Zr on Hf's site next to interstitial O in HfO2 (space group Pca21) (charge +1, spin 1/2, about C1 symmetry, nucleus: O with 3 Hf at 2.06 to 2.15 Å, 2.54 Å from the atom with the most spin) was studied in DD-PBE0 on HSE06 geometries (remark: this charge is never the stable one; the electron may be partly the host's own), where its isotropic ¹⁷O HFCC equals -8.25 MHz, its uniaxial hyperfine constant b of the oxygen-17 nucleus (A∥ = a + 2b) equals -6.56 MHz, its oxygen-17 quadrupole coupling constant (QCC) equals 2.44 MHz and its local spin population from Voronoi analysis equals 0.037 electrons.